{"compound": "InGaZnO4 (amorphous)", "system": "O atom (bonded to 2 Ga and 2 Zn; to 1 Ga and 2 Zn without the defect; 2.93 Å from the defect) at an O vacancy (charge +2; the missing O was bonded to 2 Ga and 1 Zn; nearest metals Zn at 1.8 Å, Ga at 2.2 Å, Ga at 2.3 Å, Zn at 2.9 Å and Zn at 3.4 Å)", "method": "HSE06 on r²SCAN geometries", "remark": "such values missed their lab check; a learned potential made the glass", "¹⁷O QCC (C_Q) [MHz]": -2.76}
{"compound": "amorphous In-Ga-Zn-O (In:Ga:Zn = 4:2:3)", "system": "O atom (neighbours Ga at 1.84 Å (which has 4 O), Zn at 1.91 Å (4 O), In at 2.16 Å (5 O); 3.35 Å from the defect) at interstitial H (charge -1; as H on metal; nearest metals In at 1.8 Å, Zn at 2.3 Å, In at 2.8 Å, Zn at 3.0 Å and Zn at 3.1 Å)", "method": "HSE06 on r²SCAN geometries", "remark": "such values missed their lab check; a learned potential made the glass; usually not the lowest form at this charge", "¹⁷O QCC (C_Q) [MHz]": -3.40, "electric field gradient asymmetry parameter": 0.55}